Computed values

Crystal & Symmetry & Theory & Result \\
\hline
C$_4$H$_{12}$Mo$_5$N$_2$O$_{16}$ & C2/c & r2SCAN+U+rVV10 & number of 2p electrons per carbon atom in filled states 2.9; mean energy of the filled carbon 2p states measured from the valence band edge -4.78 eV; number of 2p electrons per oxygen atom in filled states 4.7; mean energy of the filled oxygen 2p states measured from the valence band edge -2.25 eV \\
Nb$_4$BBi$_2$ & I4/m & r2SCAN & number of 4d electrons per niobium atom in filled states 4.3; occupied Nb 4d band centre relative to E$_F$ -2.52 eV; number of 2p electrons per boron atom in filled states 2.4; occupied B 2p band centre relative to E$_F$ -3.78 eV; number of 6s electrons per bismuth atom in filled states 1.6; occupied Bi 6s band centre relative to E$_F$ -11.60 eV \\
TaVMo$_3$ & Cmcm & r2SCAN & number of 5d electrons per tantalum atom in filled states 4.0; occupied Ta 5d band centre relative to E$_F$ -2.29 eV; number of 3d electrons per vanadium atom in filled states 3.8; occupied V 3d band centre relative to E$_F$ -1.65 eV; number of 4d electrons per molybdenum atom in filled states 5.3; occupied Mo 4d band centre relative to E$_F$ -2.30 eV \\
TaMo4Se10 & P1 & r2SCAN+rVV10 & number of 5d electrons per tantalum atom in filled states 4.0; number of 4d electrons per molybdenum atom in filled states 5.2; occupied Mo 4d band centre relative to E$_F$ -2.64 eV; number of 4p electrons per selenium atom in filled states 4.2; occupied Se 4p band centre relative to E$_F$ -3.15 eV \\
Y$_8$In & I4/mmm & r2SCAN & number of 4d electrons per yttrium atom in filled states 2.0; occupied Y 4d band centre relative to E$_F$ -1.14 eV; number of 5s electrons per indium atom in filled states 1.2; occupied In 5s band centre relative to E$_F$ -5.59 eV; number of 5p electrons per indium atom in filled states 2.5; occupied In 5p band centre relative to E$_F$ -1.73 eV \\
V$_3$O$_5$F & Pm & r2SCAN+U & number of 3d electrons per vanadium atom in filled states 3.0; mean energy of the filled vanadium 3d states measured from the valence band edge -3.45 eV; number of 2p electrons per oxygen atom in filled states 4.9; mean energy of the filled oxygen 2p states measured from the valence band edge -4.39 eV; number of 2p electrons per fluorine atom in filled states 5.6; mean energy of the filled fluorine 2p states measured from the valence band edge -6.57 eV \\
MoNi$_{12}$Ga$_3$ & P4/mmm & r2SCAN & number of 4p electrons per gallium atom in filled states 2.5; occupied Ga 4p band centre relative to E$_F$ -4.37 eV \\
C$_{14}$H$_{13}$BrN$_2$PdS & P$\bar{1}$ & r2SCAN+rVV10 & number of 2p electrons per nitrogen atom in filled states 3.2; mean energy of the filled nitrogen 2p states measured from the valence band edge -5.23 eV; number of 1s electrons per hydrogen atom in filled states 0.7; mean energy of the filled hydrogen 1s states measured from the valence band edge -5.71 eV; number of 4d electrons per palladium atom in filled states 8.8; mean energy of the filled palladium 4d states measured from the valence band edge -1.92 eV \\
NaLiPaBr$_6$ & P$\bar{3}$1c & r2SCAN+rVV10 & number of 6d electrons per protactinium atom in filled states 2.2; number of 5f electrons per protactinium atom in filled states 1.8; mean energy of the filled protactinium 5f states measured from the valence band edge -1.29 eV; number of 4p electrons per bromine atom in filled states 5.4; mean energy of the filled bromine 4p states measured from the valence band edge -3.40 eV \\
Tl2AsF5 & Cmcm & r2SCAN+rVV10 & number of 4p electrons per arsenic atom in filled states 1.4; mean energy of the filled arsenic 4p states measured from the valence band edge -4.77 eV; number of 2p electrons per fluorine atom in filled states 5.6; mean energy of the filled fluorine 2p states measured from the valence band edge -3.69 eV \\
MnSnGeO$_5$ & C2/c & r2SCAN+U & number of 3d electrons per manganese atom in filled states 5.1; mean energy of the filled manganese 3d states measured from the valence band edge -2.30 eV; number of 5s electrons per tin atom in filled states 0.6; mean energy of the filled tin 5s states measured from the valence band edge -7.18 eV; number of 5p electrons per tin atom in filled states 0.9; mean energy of the filled tin 5p states measured from the valence band edge -4.59 eV \\
ScNi$_6$Ga$_6$ & Immm & r2SCAN & number of 4p electrons per gallium atom in filled states 2.3; occupied Ga 4p band centre relative to E$_F$ -4.01 eV \\
Ta6W5Mn & Immm & r2SCAN & number of 5d electrons per tantalum atom in filled states 4.0; occupied Ta 5d band centre relative to E$_F$ -2.25 eV; number of 5d electrons per tungsten atom in filled states 5.1; occupied W 5d band centre relative to E$_F$ -2.12 eV; number of 3d electrons per manganese atom in filled states 5.6; occupied Mn 3d band centre relative to E$_F$ -2.38 eV \\
Sr$_2$Pd$_4$GeSb$_3$ & P$\bar{4}$m2 & r2SCAN & number of 5s electrons per antimony atom in filled states 1.6; occupied Sb 5s band centre relative to E$_F$ -9.77 eV; number of 5p electrons per antimony atom in filled states 3.7; occupied Sb 5p band centre relative to E$_F$ -3.23 eV \\
La$_3$ZnO & Imma & r2SCAN+rVV10 & number of 2p electrons per oxygen atom in filled states 4.7; occupied O 2p band centre relative to E$_F$ -5.48 eV \\
TaNb$_{12}$In$_3$ & Pmmm & r2SCAN & number of 5p electrons per indium atom in filled states 2.3; occupied In 5p band centre relative to E$_F$ -2.52 eV \\